At the r2SCAN level, Na2SiP2 (Ibam) shows a net magnetic moment of 0.00 μB/atom.
At the HSE06 level, AuSrO2 (C2/m, #12) shows a net magnetic moment of 0.00 μB/atom.
At the r2SCAN+U level, VAl2O5 (Pnnm, #58) shows a net magnetic moment of 0.00 μB/atom.
According to r2SCAN, NiCaAs2 (Cmcm, #63) has a net magnetic moment of 0.00 μB/atom.
At the r2SCAN level, OsGe (P213) shows a net magnetic moment of 0.00 μB/atom.
At the optB86b-vdW level, ZnBa2 (I4/mmm, #139) shows a net magnetic moment of 0.00 μB/atom.
According to r2SCAN, In7K2 (P-3m1, #164) has a net magnetic moment of 0.00 μB/atom.
According to r2SCAN, BaLi2SiTe4 (I-42m, #121) has a net magnetic moment of 0.00 μB/atom.
According to r2SCAN+rVV10, PbPo (Fm-3m) has a net magnetic moment of 0.00 μB/atom.
At the r2SCAN level, CdCa2N (Cmcm, #63) shows a net magnetic moment of 0.00 μB/atom.
According to HSE06+D3, TlSe-type thallium indium telluride has a net magnetic moment of 0.00 μB/atom.
According to r2SCAN, Pd3NaH2 (P4/mmm, #123) has a net magnetic moment of 0.00 μB/atom.
According to r2SCAN+U, FeCaAs2O7 (P21/c, #14) has a net magnetic moment of 0.00 μB/atom.
According to r2SCAN, GaCd2CuSe4 (I-42m, #121) has a net magnetic moment of 0.00 μB/atom.
According to r2SCAN, SrBa2O3 (Immm, #71) has a net magnetic moment of 0.00 μB/atom.
According to r2SCAN+rVV10, InCa (I4/mmm, #139) has a net magnetic moment of 0.00 μB/atom.
At the r2SCAN+U+rVV10 level, zincblende boron monophosphide shows a net magnetic moment of 0.00 μB/atom.
At the r2SCAN+rVV10 level, BaNaI3 (P21/c, #14) shows a net magnetic moment of 0.00 μB/atom.
According to r2SCAN, NbSiO4 (I41/amd, #141) has a net magnetic moment of 0.00 μB/atom.
At the r2SCAN+rVV10 level, AgTe2 (Pa-3, #205) shows a net magnetic moment of 0.00 μB/atom.
According to vdW-DF-cx, rucklidgeite (PbBi2Te4) (R-3m) has a net magnetic moment of 0.00 μB/atom.
At the r2SCANh level, Ni4Bi3LaO12 (P1, #1) shows a net magnetic moment of 0.20 μB/atom.
At the r2SCAN level, double perovskite YBa2SbO6 shows a net magnetic moment of 0.00 μB/atom.
According to r2SCAN, Ba2P7Cl (P21/m, #11) has a net magnetic moment of 0.00 μB/atom.